{"formula": "amorphous InGaZnO4 cooled from the melt at 3 K/ps", "case": "O atom (bonded to 3 In and 1 Ga; 2.60 Å from the defect) at an O vacancy holding one H (charge +1; as H on metal; the missing O was bonded to 2 In, 1 Ga and 1 Zn; nearest metals In at 2.1 Å, Zn at 2.2 Å, Ga at 2.2 Å, In at 2.8 Å and Ga at 3.3 Å)", "xc": "r²SCAN", "remark": "such values missed their lab check; a learned potential made the glass; includes a lasting rearrangement of the glass; the sign means little, as η is near 1", "¹⁷O quadrupole coupling constant (C_Q) [MHz]": 3.35, "η (EFG)": 0.97}